DFT results

| formula | symmetry | case | method | result |
|---|---|---|---|---|
| Pt2MnSi | I4/mmm, #139 | - | r2SCAN | V/N 14.3 Å³/atom |
| LuMn2S4 | Fd-3m, #227 | - | r2SCAN | total magnetic moment per atom 1.29 μB/atom |
| C2H7As | P-1, #2 | - | r²SCAN+D4 | calculated E_g (direct) 4.83 eV |
| YNiSb2 | P4/nmm | - | r2SCAN | ρ_calc 7.29 g/cm^3; decomposition energy ΔE_d (compound minus competing phases) 73 meV/atom; E_coh 4.22 eV per atom; Fermi-level density of states 0.55 per eV per atom |
| VCoB8 | Fdd2 | - | r2SCAN | maximum local moment m_max 0.52 μ_B; magnetization 0.09 T; abs(P(E_F)) 13 %; energy change from FM to the most stable non-FM ordering 15 meV per magnetic atom |
| cubic BaF2 | Fm-3m | - | PBE | total magnetic moment per atom 0.00 μB/atom |
| CuFe2TiS4 | P-42c, #112 | - | r2SCAN | total magnetic moment per atom 0.00 μB/atom |
| Ca2ThS3 | P63/mmc, #194 | start: HSE06 | GW (G0W0 from HSE06) | calculated band gap 0.41 eV |
| Ti2S2F | I4/mmm, #139 | - | PBE | shear modulus G 58 GPa; modulus of elasticity 143 GPa |
| AlCrF5 | Immm, #71 | - | r²SCAN+U+rVV10 | V/N 11.8 Å³/atom |
| magnesium selenide | I-43m, #217 | - | r²SCAN+rVV10 | V/N 32.7 Å³/atom |
| BaZnSi2Te6 | P1, #1 | - | r²SCAN+rVV10 | total magnetic moment per atom 0.00 μB/atom |